Computed values

Q: What does PBEsol give for S2 Sn3 Te2 (C2/m)?
A: The Debye characteristic temperature from elastic data is 185.6 K.